[DFT-HSE06] monoclinic HfO2 (space group P21/c), S on O's site next to Sr on Hf's site, charge +1, spin 1/2, on the O site with 3 Hf at a mean 2.08 Å, about C1 symmetry, nucleus: O with 1 S at 2.03 Å and 3 Hf at 2.15 to 2.21 Å, 2.03 Å from the atom with the most spin (remark: this charge is never the stable one): principal ¹⁷O hyperfine value (smallest in size) = -14.8 MHz, principal ¹⁷O hyperfine value (middle in size) = -15.8 MHz, principal ¹⁷O hyperfine value (largest in size) = -125 MHz, core-polarization part of the isotropic ¹⁷O hyperfine coupling = 30.8 MHz